Computed values

Formula  Space group  Case  Theory  Remark  Result
ZnCr₂Te₄  Fd-3m  -  PET-OMat-S (machine-learned potential)  -  frequency of the lowest Γ-point optical mode (negative values denote imaginary frequencies) 64.06 cm⁻¹
Y3Ag2HgMg3  Amm2  -  PBEsol  -  formation energy from the elements -0.20 eV atom⁻¹
zincblende beryllium selenide  -  -  RPBE  -  volume 17.9 Å³/atom
CsKClI  R3m  -  r2SCAN  -  formation energy from the elements -2.02 eV atom⁻¹
GaBNP  P3m1  -  PBE  -  formation energy from the elements -0.39 eV atom⁻¹
Ta₃VO₁₀  Pm  3 GPa  PBEsol+U  -  computed bandgap 1.18 eV
Ga₂AlInO₆  R3  -  PBEsol  -  volume 10.1 Å³/atom
Zn3InScO6  R3m  on the lattice of Zn3InGaO6  SCAN  -  electron effective mass 0.31 m_0
ordered Zr₀.₇₅Ti₀.₂₅Se₂  Amm2  -  SevenNet-0 (machine-learned potential)  -  formation energy from the elements -1.19 eV atom⁻¹
ZrSnTe4  P2/m  +2% uniaxial strain along [001]  PBE+D3(BJ)  -  average DOS within approximately ±0.2 eV of the Fermi level 0.469 states/eV per atom; strain energy per atom 1.673 meV/atom; axial stress under uniaxial loading (tensile positive) 0.937 GPa
Sn₂CGe  Cm  -  PET-OMat-S (machine-learned potential)  -  bulk modulus B0 66 GPa
PbNaAgSnSe₄  C2  2 GPa  PBE  -  direction-averaged hole mass mh (harmonic mean) 0.412 m_0
YAgSi  P-62m  -  PBE  doubtful  average DOS within approximately ±0.2 eV of the Fermi level 0.157 states/eV per atom
Mn₃Ni₃Sn₂  P4mm  -  PBEsol  -  average DOS within approximately ±0.2 eV of the Fermi level 0.688 states/eV per atom; spin polarization near the Fermi level -8.51 %; highest spin moment of any atom 2.793 μ_B
GeSiO4  Cmmm  at 8 GPa  PBE  -  direction-averaged hole mass mh (harmonic mean) 1.276 m_0
manganous iodide  -  two-dimensional structure, +2% uniaxial strain along the shortest lattice vector, other dimensions fixed  PBEsol  doubtful  electron effective mass 1.00 m_0